DFT results

cubic Ni4Fe4PdS8 (F-43m, no. 216) was studied in r²SCAN, where its log moment slope with log volume equals 0.92 and its hydrostatic bulk modulus equals 81.2 GPa.
Within r2SCAN+U, CaNiSnO(PO4)2 (Pnma) is found to have a log moment slope with log volume of 0.01 and a hydrostatic bulk modulus of 64.1 GPa.